{"formula": "Si₃N₄/Al₀.₂₅Ga₀.₇₅N (polar faces)", "case": "N atom (bonded to 2 Al at 1.88 to 1.97 Å, 1 Si at 1.93 Å and 1 Ga at 2.12 Å; 3.3 Å from the defect's centre; 0.4 Å into the Al0.25Ga0.75N from the interface at the N face (000-1) of Al0.25Ga0.75N) at an N vacancy (charge +1; 3.3 Å into the Al0.25Ga0.75N from the interface at the N face (000-1) of Al0.25Ga0.75N) in a stack", "xc": "HSE", "remark": "one small model of the interface", "IAO partial charge on N in the ground state [e]": -0.97}
{"formula": "SiO2 on Si3N4", "case": "N atom (bonded to 2 Si at 1.61 Å with an angle of 122°; 3.3 Å from the defect's centre; 6.4 Å into the amorphous Si3N4 from the other interface) at interstitial Si (charge -2; 5.8 Å into the amorphous Si3N4 from the interface) in a stack", "xc": "HSE", "remark": "one small model of the interface; includes a wider rearrangement of the stack; a bond of the stack has broken", "IAO partial charge on N in the ground state [e]": -1.19}
{"formula": "nitrided 4H-SiC(112̄0)/SiO₂ stack", "case": "N atom (bonded to 1 H at 1.03 Å and 3 Si at 1.84 to 1.87 Å; bonded to the added H; 1.1 Å into the 4H-SiC from the interface) at interstitial H (charge +1; 1.9 Å into the 4H-SiC from the interface) in a stack", "xc": "HSE", "remark": "one small model of the interface", "IAO partial charge on N in the ground state [e]": -0.91}
{"formula": "Si3N4 on the polar faces of GaN", "case": "N atom (bonded to 2 Si at 1.74 to 1.75 Å and 1 Ga at 1.97 Å; 0.0 Å from the defect's centre; 1.3 Å into the amorphous Si3N4 from the interface at the Ga face (0001) of GaN) at an N dangling bond (backed by two Si and one Ga) (charge 0; spin moment 1 μB; 1.3 Å into the amorphous Si3N4 from the interface at the Ga face (0001) of GaN) in a stack", "xc": "HSE", "remark": "one small model of the interface; the carrier is trapped on other atoms nearby", "IAO partial charge on N in the ground state [e]": -1.00}
{"formula": "model 2 of an amorphous SiO₂ film on amorphous InGaZnO₄", "case": "added N atom (bonded to 2 O at 1.23 to 1.24 Å and 1 In at 2.32 Å; 2.8 Å into the amorphous InGaZnO4 from the interface) at an O vacancy with added N (charge +5; 2.8 Å into the amorphous InGaZnO4 from the interface) in a stack", "xc": "HSE", "remark": "one small model of the interface; includes a wider rearrangement of the stack; an unsure alignment; atoms move off their sites; the defect has rebonded away from its first site", "IAO partial charge on N in the ground state [e]": 0.35}
{"formula": "Al2O3 on Ge(001)", "case": "added N atom (bonded to 3 Ge at 1.90 to 1.92 Å; 1.2 Å into the Ge from the interface) at a Ge dangling bond (backed by three Ge) with N in place of the Ge (charge -2; 1.2 Å into the Ge from the interface) in a stack", "xc": "HSE", "remark": "one small model of the interface", "IAO partial charge on N in the ground state [e]": -0.85}